A sheet of TaAsCl (R3m) (1L) was studied in PBE+D3(BJ) (remark: doubtful), where its work function equals 4.97 eV.